Simulation summary

| Compound | Symmetry | System | measured | Functional | Remark | Result |
|---|---|---|---|---|---|---|
| Hf<sub>2</sub>NbS<sub>3</sub>Te<sub>3</sub> | No. 156 | Bi on the Nb site (Bi<sub>Nb</sub>), 1 in 4 | - | r2SCAN+SOC | - | N(E) within ~0.4 eV of E<sub>F</sub> 0.328 states/eV per atom |
| SbS<sub>2</sub> | - | Te on the S site (Te<sub>S</sub>) (next to 1 Sb) in a sheet, 1 in 20 | - | DFT-PBEsol | - | energy of substitution 0.6 eV |
| chalcopyrite AgInSe2 | I-42d | (110) surface, 10.7 Å film | bulk AgInSe2 (chalcopyrite, I-42d): band gap 1.24 eV (300 K) | DFT-HSE06 | - | calculated minimum direct band gap 1.877 eV |
| weberite-type Y<sub>3</sub>TaO<sub>7</sub> | No. 20 | - | - | DFT-r2SCAN | - | bulk modulus 147 GPa |
| ScOF | Fddd | Mg substituting for Sc, 1 in 8 | - | DFT-HSE06 | - | calculated largest E<sub>g</sub> near the Fermi energy 5.728 eV; calculated HOMO-LUMO gap 0.000 eV; net μ<sub>spin</sub> per cell 1 μB; largest on-site spin moment 0.210 μB |
| TiMoC | No. 160 | - | - | DFT-PBEsol | - | minimum optical phonon frequency ω<sub>min</sub> at the Γ point (imaginary modes negative) 220.0 cm-1 |
| AlInGe<sub>2</sub>O<sub>7</sub> | No. 74 | - | - | DFT-HSE06 | - | average distance between Al and its 2 nearest neighbours 1.930 Å |
| Zr<sub>5</sub>Ga<sub>3</sub>(101) surface | No. 140 | 11.9 Å film | - | DFT-r2SCAN | - | E<sub>surf</sub> 1.7 J m-2 |
| In<sub>2</sub>AlAs<sub>3</sub>(10-10) surface | No. 164 | 16.9 Å film | - | DFT (LDA) | doubtful: it includes the strain energy of another functional's geometry | E<sub>surf</sub> 0.8 J m-2 |
| TiCo<sub>2</sub>Al<sub>3</sub> | No. 123 | - | - | PBEsol+DMFT | - | largest screened d-shell local moment in the paramagnetic phase 0.299 μB; largest equal-time local magnetic moment of any d shell 1.665 μB; quasiparticle mass enhancement 1/Z 1.366 |
| Pb2STe | R3m | (11-20) surface, 12.8 Å film | - | DFT (LDA) | - | ionization potential (IP) 4.9 eV |
| Sr2Nb2O7 | C2/m | neutral O vacancy (2-fold site), 33-atom cell, from the pure elements | - | SevenNet-l3i5 (machine-learned potential) | - | ΔE<sub>f</sub> 5.9 eV |
| Pb2SnSTe2 | P-3m1 | P substituting for S, 1 in 4 | - | AM05 | doubtful: it includes the strain energy of another functional's geometry | energy of substitution 1.3 eV |
| MgSc<sub>2</sub>N(11-20) surface | No. 194 | 6.4 Å film | - | r2SCAN+D3(BJ)-ATM | - | electron work function 3.2 eV |
| Ga4Al3P3Sb4 | R3m | Si substituting for P (site 3 of 3), 16.7% Si | - | DFT-r2SCAN | - | unit-cell edge length a 4.142 Å; unit-cell parameter c 71.78 Å; doped-site bond distance d<sub>avg</sub>, averaged over the 4 nearest neighbours 2.470 Å; volume change per atom 0.666 % |
| CoCuInBi(110) surface | No. 26 | 12.9 Å film | - | DFT-PBEsol | - | mean nearest-neighbor separation 2.548 Å; extent of the slab's atomic coordinates along the surface normal 12.21 Å; smallest interatomic separation 2.439 Å |
| Sc<sub>3</sub>PdO(110) surface | No. 63 | 6.4 Å film | - | DFT-r2SCAN | - | E<sub>surf</sub> 1.4 J m-2 |
| Fe2PtNi | R-3m | (11-20) surface, 7.8 Å film | - | DFT-PBEsol | - | mean nearest-neighbor separation 2.436 Å; extent of the slab's atomic coordinates along the surface normal 6.729 Å; smallest interatomic separation 2.337 Å |
| TaW2Mo | P4mm | (110) surface, 9.0 Å film | - | DFT-r2SCAN | - | E<sub>surf</sub> 3.2 J m-2 |
| Zr6SnBi2 | P-62m | (10-10) surface, 13.3 Å film | - | DFT-HSE06 | - | electron work function 3.6 eV |
| Bi<sub>2</sub>O<sub>2</sub>Te | No. 139 | Rh on the Bi site (Rh<sub>Bi</sub>), 1 in 10 | - | DFT-PBEsol | - | N(E) within ~0.4 eV of E<sub>F</sub> 0.466 states/eV per atom; near-E<sub>F</sub> spin polarization -11.62 %; net μ<sub>spin</sub> per cell 1.198 μB; largest on-site spin moment 0.518 μB |
| SnSb<sub>3</sub> | No. 25 | Bi on the Sb site (Bi<sub>Sb</sub>) (next to 2 Sb and 4 Sn), 1 in 24 | - | r2SCAN+SOC | doubtful: it includes the strain energy of another functional's geometry | energy of substitution 0.0 eV |
| BaAgAlH<sub>6</sub> | No. 216 | - | - | vdW-DF | - | N(E) within ~0.4 eV of E<sub>F</sub> 0.043 states/eV per atom |
| Fe<sub>2</sub>Ir<sub>3</sub> | No. 166 | - | - | SevenNet-l3i5 (machine-learned potential) | - | average volume per atom 13 Å^3/atom |